When the NV⁻ center in diamond under (0, 0, +1.5)% strain is calculated with ΔSCF r2SCAN with transition dipole from the orbitals, the radiative lifetime is 17.3 ns.